First-principles data

Calculations on cubic Co3NiMn4 [Im-3m] with r2SCAN (remark: doubtful) yield an energy of mixing from NiMn and CoMn in the Pm-3m structure of -17.01 meV/atom.
Calculations on tetragonal CoNiMn2 [P4/mmm] with PET-OMat-S (machine-learned potential) yield an energy of mixing from NiMn and CoMn in the Pm-3m structure of -1.287 meV/atom.